First-principles data

| compound | symmetry | case | functional | remark | result |
|---|---|---|---|---|---|
| Au4InSi | P-1 | (100) surface, 4.5 Å film | DFT-LDA | - | workfunction 4.7 eV |
| Zr2CoAl8 | P4/mmm | neutral Zr interstitial, 33-atom cell | DFT (PBEsol) | - | DOS within ~0.4 eV of EF 0.418 states/eV per atom |
| FeCo3Pd2 | P3m1 | (11-20) surface, 6.5 Å film | PET-OMat-S (machine-learned potential) | - | surface formation energy 1.9 J/m2 |
| triclinic Ni3AuSn2Sb | P1 | - | HSE06 hybrid DFT | - | DOS within ~0.4 eV of EF 0.334 states/eV per atom |
| In3Ga2PSb4 | R3m | (11-20) surface, 8.8 Å film | mBEEF | doubtful: it includes the strain energy of another functional's geometry | surface formation energy 0.3 J/m2 |
| tetragonal SrAgAl6 | P4/mmm | - | r2SCAN meta-GGA | - | lattice parameter along the a axis 4.424 Å; c lattice constant 8.459 Å |
| orthorhombic IrGaGe2 | Cmcm | (001) facet, 11.7 Å thick layer | DFT (PBEsol) | - | surface formation energy 1.0 J/m2 |
| tetragonal ordered CdS0.25Se0.5Te0.25 | I-42m | (100) facet, 15.3 Å thick layer | DFT (PBEsol) | doubtful: the cell's symmetry or starting geometry may have kept it from a lower structure | electron affinity (EA) 4.5 eV |
| hexagonal LaB7C | P-6m2 | - | HSE12 | - | DOS within ~0.4 eV of EF 0.267 states/eV per atom |
| monoclinic MgBe2Te3 | Cc | (010) facet, 6.3 Å thick layer | r2SCAN meta-GGA | - | surface formation energy 0.4 J/m2 |
| orthorhombic ordered PbS0.75Te0.25 | Cmmm | As_{S} center (site 2 of 2), 1 in every 12 substituted | r2SCAN0 | doubtful | cell spin magnetic moment 0.000 Bohr magnetons; maximum spin magnetic moment on a single atom 0.000 Bohr magnetons |
| monoclinic Sc4BiS2 | P21/m | Pb_{Bi} center, 1 in every 4 substituted | DFT (PBEsol) | - | DOS within ~0.4 eV of EF 0.628 states/eV per atom |
| rhombohedral RhPt3Pd3 | R-3 | (10-11) facet, 11.4 Å thick layer | HSE06 hybrid DFT | - | workfunction 5.4 eV |
| monoclinic Sc5Co | C2/m | (110) facet, 12.4 Å thick layer | r2SCAN meta-GGA | - | theoretical band-gap energy 0.0 eV |
| double perovskite LiLa2SbO6 | - | (010) facet, 5.7 Å thick layer | HSE06 hybrid DFT | - | surface formation energy 1.1 J/m2 |
| RbMoPO5Cl | P4/nmm | (100) surface, 12.9 Å film | r2SCAN meta-GGA | - | electron affinity (EA) 4.5 eV |
| ScSe2 | - | (001) slab, thickness ≈ 10 Å, Te substituted for the outermost Se | HSE06 hybrid DFT | - | valence band maximum below the vacuum level 4.7 eV |
| monoclinic ordered CoNi3Si0.5Ge1.5 | Pm | neutral V_{Co} center (next to 5 Ge and 8 Ni), 24 atoms per supercell | r2SCAN meta-GGA | - | average outward displacement of the defect's nearest neighbors -0.022 Å; maximum host-atom displacement 0.101 Å |
| orthorhombic LaZn2GaGe | Imm2 | - | DFT-LDA | doubtful: it includes the strain energy of another functional's geometry | formation energy from the elements -0.5 eV atom⁻¹ |
| monoclinic Zr3Ta2C5 | C2/m | (100) facet, 9.3 Å thick layer | TM | - | workfunction 4.6 eV |
| monoclinic MnIn2S2Se2 | Cm | - | DFT (PBEsol) | - | lattice parameter along the a axis 6.905 Å; unit-cell parameter b 4.046 Å; c lattice constant 12.08 Å |
| hexagonal TaZn3 | P63/mmc | (0001) facet, 15.5 Å thick layer | optB86b-vdW | - | theoretical band-gap energy 0.0 eV |
| monoclinic ZrS2I2 | C2/m | neutral Zr_{S} center (site 1 of 2), 30 atoms per supercell | HLE16 | - | theoretical max. energy gap near EF 0.604 eV; theoretical energy of the lowest unoccupied state relative to the highest occupied state 0.491 eV |
| monoclinic MgCd2Zn4O7 | Cm | neutral V_{Cd} center (site 2 of 2), 42 atoms per supercell | r2SCAN+D3(BJ) | - | theoretical max. energy gap near EF 1.550 eV; theoretical energy of the lowest unoccupied state relative to the highest occupied state 0.000 eV |